Simulation summary

Au2ZnMgK2Se4 (C222) | PET-OMat-S+D3(BJ) (machine-learned potential) (remark: doubtful: the cell and its end members may not have kept one structure) | energy of mixing from KMgAuSe2 and KZnAuSe2 in the P2/c structure 2.711 meV/atom